Computed values

According to r2SCAN, ZnCd3Te3S in #8 (remark: doubtful: a label or description may not fit the structure that was computed) has a mean distance from the Zn site to its first shell of neighbours of 2.353 Å. At the r2SCAN level, Zn2OS in #8 shows a mean distance from the Zn site to its first shell of neighbours of 2.074 Å. At the r2SCAN level, ZnGe in #8 shows a mean distance from the Zn site to its first shell of neighbours of 2.598 Å.